DFT results

compound, space group, system, theory, remark, result, measured
NbTi2N3, #12, -, MACE-MPA-0 (machine-learned potential), -, enthalpy of formation -1.52 eV per atom, -
Fe9BaGe2, #141, -, PBE, -, total magnetic moment per atom 1.64 μB/atom, -
Ga3AlP4, #215, +3% (001) biaxial strain, GFN1-xTB (tight binding), -, volume per atom 22.9 Å^3/atom, -
GeBiSbS4, I-4m2, -, RPBE, -, calculated energy gap 0.00 eV, -
NiAs-type chromium(II) telluride, #194, -1.2% (11-20) biaxial strain, BLYP, -, total magnetic moment per atom 1.60 μB/atom, unstrained CrTe (P63/mmc): saturation moment per atom 1.2 μB
rhombohedral perovskite potassium metaniobate, -, +1% (0001) biaxial strain, GW (G0W0 from PBEsol), -, calculated lowest direct bandgap 5.226 eV, -
Ga6In2Te3Se5, #156, under an applied pressure of 0.5 GPa, r2SCAN+D3(BJ), -, volume per atom 27.4 Å^3/atom, -
NiPtRu2, #156, -0.5% (0001) biaxial strain, r2SCAN, "doubtful: the average over energy may be far from the value at the Fermi level itself, and can even change the other way", density of states within about 0.2 eV of the Fermi energy 1.216 states/eV per atom, -
Ni7Fe, #65, under uniaxial strain of -1.2% in the [001] direction, PBEsol, -, volume per atom 10.4 Å^3/atom, -
CoTiSi, #189, +0.5% (0001) biaxial strain, SevenNet-0 (machine-learned potential), -, "strain energy Es 0.362 meV per atom; average in-plane normal stress (+ tensile, − compressive) 0.874 GPa", -
Cs3Bi, P63/mmc, -, PBE, doubtful, density of states within about 0.2 eV of the Fermi energy 0.320 states/eV per atom, -
InScN2, #12, "+1.6% (001) biaxial strain, out-of-plane dimension fixed", PBE, -, "average in-plane normal stress (+ tensile, − compressive) 6.280 GPa", -